Calculated properties

Sn₂Si₄CGe₅ (#1), neutral Snᵢ center, 24-atom supercell, referenced to the pure elements; DFT (r2SCAN); formation energy: 3.0 eV
Ba₂CaOsO₆ (#225), neutral Ca_Ba center, 30-atom supercell, referenced to the pure elements; DFT-PBEsol (remark: doubtful: it includes the strain energy of another functional's geometry); formation energy: 0.9 eV
ordered GaAs₀.₆Sb₀.₄ (#8), neutral V_As center (site 1 of 3), 30-atom supercell, referenced to the pure elements; DFT-PBEsol (remark: doubtful: it includes the strain energy of another functional's geometry); formation energy: 3.0 eV
ScInGaN3 (P3m1), neutral N vacancy (next to 3 In and 3 Sc), 24-atom cell, from the pure elements; PET-OMat-S (machine-learned potential); formation energy: 2.2 eV
TaWMoS₆, neutral V_S center (next to 1 Mo and 2 Ta) in a sheet, 27-atom supercell, referenced to the pure elements; DFT-PBEsol; formation energy: 3.1 eV
WMo₃S₃Se₅ (#156), neutral V_S center (site 3 of 3), 36-atom supercell, referenced to the pure elements; PET-MAD-S 1.6+D3(BJ) (machine-learned potential); formation energy: 3.3 eV
w-aluminum nitride, neutral V_N center, in-plane strain: +1% biaxial, plane: (0001), cell size: 36 atoms, μ_Al at the Al-rich limit; MACE-MPA-0 (machine-learned potential); formation energy: 2.5 eV
YRu₂Si₂ (#139), neutral V_Y center, 25-atom supercell, referenced to the pure elements; PET-MAD-S 1.6 (machine-learned potential); formation energy: 5.1 eV
MgAg₂SiS₄ (#82), neutral Siᵢ center, 32-atom supercell, referenced to the pure elements; DFT-PBEsol; formation energy: 2.5 eV
Ti₂IrCo (#123), neutral Co_Ti center, 32-atom supercell, referenced to the pure elements; SevenNet-0 (machine-learned potential); formation energy: 0.9 eV
TiMoN₂ (#25), neutral Mo_Ti center, 32-atom supercell, referenced to the pure elements; DFT-PBEsol; formation energy: 2.3 eV
Sb4Te5Se (P1), neutral Sb vacancy (site 3 of 4), 30-atom cell, from the pure elements; MACE-MPA-0+D3(BJ) (machine-learned potential); formation energy: 1.0 eV
ordered In₀.₂₅Ga₀.₇₅Se (#156), neutral V_Se center (site 4 of 4), 32-atom supercell, referenced to the pure elements; PBE+D3(BJ); formation energy: 3.0 eV
Ge₃SSeTe (#156), neutral V_Se center, 24-atom supercell, referenced to the pure elements; DFT-PBEsol; formation energy: 2.2 eV
SnPtTe₄ (#10), neutral Te_Pt center, 24-atom supercell, referenced to the pure elements; SevenNet-l3i5 (machine-learned potential) (remark: doubtful: it includes the strain energy of another functional's geometry); formation energy: 1.4 eV
ordered Ge₁.₅Si₁.₅N₄ (#174), neutral V_N center (next to 3 Ge), 28-atom supercell, referenced to the pure elements; DFT (LDA); formation energy: 3.5 eV